Compound; Case; Theory; Remark; Lowest principal static permittivity; Middle principal static permittivity; Highest principal static permittivity
perovskite-structured SrTiO3; (111) film biaxially strained by -1%, P-1 structure, pseudo-cubic cell with a ≤ b ≤ c, single domain, clamped at constant strain, 0 K; LDA; "the same calculation in r2SCAN+rVV10 missed its lab check; functionals disagree over twofold along one direction; functionals disagree on whether it's polar; the soft mode is very sensitive to the pseudopotentials; omits the quantum motion that keeps real SrTiO3 non-polar"; 244; 255; 408
8-formula-unit SrTiO3 perovskite supercell with 5 Zr substituted for Ti; one SQS supercell relaxed to zero stress, P1 symmetry, a_pc ≤ b_pc ≤ c_pc, monodomain, fixed-strain response at T = 0 K; LDA; "the same calculation in r2SCAN+rVV10 missed its lab check; the cell is polar, so this may be a frozen ferroelectric's response; omits the quantum motion that keeps real SrTiO3 non-polar"; 41.3; 47.7; 70.6
Y/Al co-doped CaTiO3 perovskite (6 Y replacing Ca and 6 Al replacing Ti per 8 f.u.); one quasi-random cell, stress-free, space group Pm, pseudocubic axes a ≤ b ≤ c, single domain at 0 K and fixed strain; r2SCAN+rVV10 with PBEsol's Born charges and ε∞; "this method missed its lab check; the perovskite cell's tilts and polarity may come from its cation order; r2SCAN+rVV10 overestimates undoped CaTiO3's permittivity"; 19.4; 21.3; 24.2
perovskite BaTiO3; (001) film at +3% biaxial strain, space group Amm2, pseudocubic axes a ≤ b, single domain at 0 K and fixed strain; r2SCAN+rVV10 with PBEsol's Born charges and ε∞; "this method missed its lab check; the cell is polar, so this may be a frozen ferroelectric's response"; 17.9; 29.8; 73.8
TiO2 in the rutile structure with Sb on 1 of the Ti sites and N on 1 of the O sites in 8 formula units; lowest-energy config. found, zero-stress cell, s.g. Imm2, ideal-rutile axes a ≤ b, monodomain, const. strain, 0 K; r2SCAN+rVV10 with PBEsol's Born charges and ε∞; "this method missed its lab check; functionals disagree on how polar it is; undoped rutile TiO2 comes out much too soft"; 90.0; 130; 161
perovskite-structured LaScO3; (111) film at 0% biaxial strain, space group Pnma, pseudocubic axes a ≤ b ≤ c, single domain at 0 K and fixed strain; PBEsol; "not checked against measurements; functionals give different space groups"; 30.6; 32.8; 33.9
perovskite SrZrO3; (001) film at 0% biaxial strain, space group Pnma, pseudocubic axes a ≤ b, single domain at 0 K and fixed strain; r2SCAN+rVV10 with PBEsol's Born charges and ε∞; not checked against measurements; 31.6; 35.2; 37.0
layered perovskite Sr3Ti2O7 (Ruddlesden-Popper type) with Ba occupying 2 of the Sr sites in every 2 formula units; lowest arrangement found, stress-free, space group I4/mmm, the ideal Ruddlesden-Popper cell's axes a ≤ b, single domain at 0 K and fixed strain; LDA; "the same calculation in r2SCAN+rVV10 missed its lab check; functionals disagree over twofold along one direction"; 28.5; 144; 148
Al-doped anatase TiO2 with 4 Al substituting for Ti and 2 oxygen vacancies per 16 formula units; minimum-energy configuration among those examined, no residual stress, sp. gr. P-1, anatase parent-cell axes (a ≤ b), monodomain at constant strain and 0 K; PBEsol; "the same calculation in r2SCAN+rVV10 missed its lab check; a lower form of the anatase cell exists"; 16.5; 18.9; 26.2
perovskite SrTiO3 with 1 substitutional Al_Ti and 1 interstitial H in 8 formula units; stress-free P1 cell, most stable ordering found, pseudocubic frame with a ≤ b ≤ c, single-domain state at 0 K, strain held fixed; r2SCAN+rVV10 with PBEsol's Born charges and ε∞; "this method missed its lab check; a very soft mode makes the permittivity uncertain along one axis; functionals disagree over twofold along one direction; the cell is polar, so this may be a frozen ferroelectric's response; omits the quantum motion that keeps real SrTiO3 non-polar"; 116; 125; 520
rutile TiO2/GeO2 (100) superlattice; 3 cation layers alternating with 3, unstressed P2/m phase, parent rutile axes, single-domain state at 0 K, strain held fixed; PBEsol; "the same calculation in r2SCAN+rVV10 missed its lab check; undoped rutile TiO2 comes out much too soft"; 29.6; 48.5; 204
perovskite-structured BaSnO3; (111) film at 0% biaxial strain, space group Pm-3m, pseudocubic axes a ≤ b ≤ c, single domain at 0 K and fixed strain; r2SCAN+rVV10 with PBEsol's Born charges and ε∞; not checked against measurements; 18.2; 18.4; 18.4
perovskite CaTiO3 with 1 Y for Ti and 1 F for O in 8 formula units; lowest arrangement found, stress-free, space group P1, pseudocubic axes a ≤ b ≤ c, single domain at 0 K and fixed strain; r2SCAN+rVV10 with PBEsol's Born charges and ε∞; "this method missed its lab check; the cell is polar, so this may be a frozen ferroelectric's response; r2SCAN+rVV10 overestimates undoped CaTiO3's permittivity"; 65.4; 74.5; 81.7
(111) SrTiO3/SrZrO3 perovskite SL; 2 and 2 cation planes in turn, stress-free, space group Pc, pseudocubic axes a ≤ b ≤ c, single domain at 0 K and fixed strain; r2SCAN+rVV10 with PBEsol's Born charges and ε∞; "this method missed its lab check; omits the quantum motion that keeps real SrTiO3 non-polar"; 76.6; 129; 166
anatase TiO2 with 1 Al for Ti and 1 V for Ti in 16 formula units; lowest arrangement found, stress-free, space group P1, the ideal anatase cell's axes a ≤ b, single domain at 0 K and fixed strain; r2SCAN+rVV10 with PBEsol's Born charges and ε∞; "this method missed its lab check; the cell is polar, so this may be a frozen ferroelectric's response"; 27.7; 47.8; 53.3
anatase cell of 8 TiO2 units with 1 of its titanium atoms replaced by cerium; stress-free, space group Cm, the ideal anatase cell's axes a ≤ b, single domain at 0 K and fixed strain; PBEsol; "the same calculation in r2SCAN+rVV10 missed its lab check; a very soft mode makes the permittivity uncertain along one axis; functionals give different space groups; the cell is polar, so this may be a frozen ferroelectric's response"; 26.3; 187; 226
La/Al co-doped SrTiO3 perovskite (1 La replacing Sr and 1 Al replacing Ti per 8 f.u.); one SQS supercell relaxed to zero stress, P1 symmetry, a_pc ≤ b_pc ≤ c_pc, monodomain, fixed-strain response at T = 0 K; PBEsol; "the same calculation in r2SCAN+rVV10 missed its lab check; the cell is polar, so this may be a frozen ferroelectric's response; omits the quantum motion that keeps real SrTiO3 non-polar"; 183; 273; 405
TiO2 in the rutile structure with Y on 1 of the Ti sites and Cl on 1 of the O sites in 8 formula units; lowest-energy configuration found, relaxed at zero stress, space group Cm, ideal rutile axes a ≤ b, single domain, clamped, 0 K; LDA; "the same calculation in r2SCAN+rVV10 missed its lab check; the cell is polar, so this may be a frozen ferroelectric's response; undoped rutile TiO2 comes out much too soft"; 19.7; 42.4; 114
8-formula-unit SrTiO3 perovskite supercell with 3 Sn substituted for Ti; one SQS supercell relaxed to zero stress, P1 symmetry, a_pc ≤ b_pc ≤ c_pc, monodomain, fixed-strain response at T = 0 K; r2SCAN+rVV10 with PBEsol's Born charges and ε∞; "this method missed its lab check; a very soft mode makes the permittivity uncertain along one axis; functionals disagree over twofold along one direction; functionals disagree on how polar it is; the cell is polar, so this may be a frozen ferroelectric's response; omits the quantum motion that keeps real SrTiO3 non-polar"; 43.5; 99.7; 135
8-formula-unit perovskite SrHfO3 cell containing 1 Al and 1 Nb in place of Hf atoms; lowest arrangement found, stress-free, space group P-1, pseudocubic axes a ≤ b ≤ c, single domain at 0 K and fixed strain; r2SCAN+rVV10 with PBEsol's Born charges and ε∞; this method missed its lab check; 28.3; 30.1; 48.8
TiO2 in the rutile structure with Ca on 1 of the Ti sites and F on 2 of the O sites in 16 formula units; minimum-energy configuration among those tried, relaxed to σ = 0, SG P1, ideal rutile axes a ≤ b, one domain, 0 K, constant strain; LDA; "the same calculation in r2SCAN+rVV10 missed its lab check; the rutile cell can't hold a distortion that may lower it; the cell is polar, so this may be a frozen ferroelectric's response; undoped rutile TiO2 comes out much too soft"; 145; 213; 337
Y/Al co-doped CaTiO3 perovskite (2 Y replacing Ca and 2 Al replacing Ti per 8 f.u.); one SQS supercell relaxed to zero stress, P1 symmetry, a_pc ≤ b_pc ≤ c_pc, monodomain, fixed-strain response at T = 0 K; r2SCAN+rVV10 with PBEsol's Born charges and ε∞; "this method missed its lab check; the perovskite cell's tilts and polarity may come from its cation order; the cell is polar, so this may be a frozen ferroelectric's response; r2SCAN+rVV10 overestimates undoped CaTiO3's permittivity"; 59.9; 63.6; 74.9
superlattice of alternating (110) layers of rock-salt SrO and BaO; 3 and 1 cation planes in turn, stress-free, space group Pmmm, pseudocubic axes a ≤ b, single domain at 0 K and fixed strain; r2SCAN+rVV10 with PBEsol's Born charges and ε∞; not checked against measurements; 23.7; 25.5; 32.6
4-formula-unit SrTiO3 perovskite supercell with 3 Ba substituted for Sr; lowest arrangement found, (001) film at +3% biaxial strain, space group Pmm2, pseudocubic axes a ≤ b, single domain at 0 K and fixed strain; r2SCAN+rVV10 with PBEsol's Born charges and ε∞; "this method missed its lab check; for one orientation of the dopants; the cell is polar, so this may be a frozen ferroelectric's response; omits the quantum motion that keeps real SrTiO3 non-polar"; 20.1; 37.8; 69.9
rutile TiO2; (110) film strained 25% of the way to the lattice of RuO2, space group Cmmm, the ideal rutile cell's axes a ≤ b, single domain at 0 K and fixed strain; r2SCAN+rVV10 with PBEsol's Born charges and ε∞; "this method missed its lab check; functionals disagree on whether it's polar; its symmetry isn't settled; undoped rutile TiO2 comes out much too soft"; 298; 442; 1190
rutile TiO2 with 2 Al for Ti and 1 O vacancy in 8 formula units; lowest arrangement found, (110) film at 0% biaxial strain, space group Cm, the ideal rutile cell's axes a ≤ b, single domain at 0 K and fixed strain; LDA; "the same calculation in r2SCAN+rVV10 missed its lab check; undoped rutile TiO2 comes out much too soft"; 27.8; 34.5; 67.4
rutile TiO2/HfO2 (001) superlattice; 5/1 periodicity in cation planes, lattice fixed at its zero-stress parameters, space group C2/m, directions as in ideal rutile with a ≤ b, single domain at T = 0 K; r2SCAN+rVV10 with PBEsol's Born charges and ε∞; "this method missed its lab check; the rutile cell can't hold a distortion that may lower it; a very soft mode makes the permittivity uncertain normal to the layers; undoped rutile TiO2 comes out much too soft"; 159; 419; 680
rutile TiO2 with 1 Ga for Ti and 1 interstitial H in 8 formula units; lowest arrangement found, stress-free, space group P1, the ideal rutile cell's axes a ≤ b, single domain at 0 K and fixed strain; LDA; "the same calculation in r2SCAN+rVV10 missed its lab check; undoped rutile TiO2 comes out much too soft"; 78.6; 130; 134
rutile TiO2 supercell (8 formula units) containing 1 interstitial H plus 1 Nd substituting for Ti; minimum-energy configuration among those tried, relaxed to σ = 0, SG P1, ideal rutile axes a ≤ b, one domain, 0 K, constant strain; LDA; "the same calculation in r2SCAN+rVV10 missed its lab check; the rutile cell is partly reconstructed; the cell is polar, so this may be a frozen ferroelectric's response; undoped rutile TiO2 comes out much too soft"; 26.0; 55.3; 66.8
anatase cell of 8 TiO2 units with 2 In and 1 Mo occupying Ti positions; most stable of the configurations tested, unstressed P1 structure, axes as in ideal anatase with a ≤ b, single-domain constant-strain values at 0 K; PBEsol; "the same calculation in r2SCAN+rVV10 missed its lab check; the cell is polar, so this may be a frozen ferroelectric's response"; 19.6; 37.4; 90.0
4-formula-unit perovskite SrTiO3 cell containing 1 La and 1 Na in place of Sr atoms; stress-free P1 cell, most stable ordering found, pseudocubic frame with a ≤ b ≤ c, single-domain state at 0 K, strain held fixed; PBEsol; "the same calculation in r2SCAN+rVV10 missed its lab check; a very soft mode makes the permittivity uncertain along one axis; functionals disagree over twofold along one direction; functionals disagree on how polar it is; the soft mode is very sensitive to the pseudopotentials; the cell is polar, so this may be a frozen ferroelectric's response; omits the quantum motion that keeps real SrTiO3 non-polar"; 181; 299; 1050
Al-doped anatase TiO2 with 4 Al substituting for Ti and 2 oxygen vacancies per 12 formula units; minimum-energy configuration among those examined, no residual stress, sp. gr. C2/c, anatase parent-cell axes (a ≤ b), monodomain at constant strain and 0 K; PBEsol; the same calculation in r2SCAN+rVV10 missed its lab check; 14.8; 16.4; 21.5